Simulation summary

[MACE-MPA-0 (machine-learned potential)] trigonal yttrium copper silver selenide Y4CuAg3Se8 [P3m1, No. 156]: enthalpy of formation = -1.22 eV atom⁻¹